Simulation summary

crystal & space group & system & theory & remark & hafnium-177 hyperfine interaction tensor eigenvalue closest to zero [MHz] & ¹⁷⁷Hf principal hyperfine coupling constant (middle by magnitude) [MHz] & largest-magnitude principal value of the ¹⁷⁷Hf hyperfine tensor [MHz] \\
\hline
monoclinic HfO$_{2}$ & P2$_{1}$/c & Ti$_\text{Hf}$–Sn$_\text{Hf}$ center, charge -1, spin 1/2, about C1 symmetry, nucleus: Hf with 7 O at 2.05 to 2.25 Å, 3.38 Å from the atom with the most spin & HSE06 & hardly checked against measurements for such a metal; the isotropic part lacks core polarization & 9.32 & 9.82 & 10.3 \\